Calculated properties

When a bilayer of SnSSe (Se-Sn-S from the bottom) on ZrS2 midway between AbC AbC and AbC BcA stacking (sites lettered from the bottom, anions in capitals, strained to a common lattice) is calculated with LDA (remark: not checked against measurements), the E − E(AbC AbC) is 22.98 meV per unit cell, the interlayer distance between facing atomic planes is 2.976 Å and the out-of-plane potential difference (top minus bottom, in vacuum) is -232.9 mV.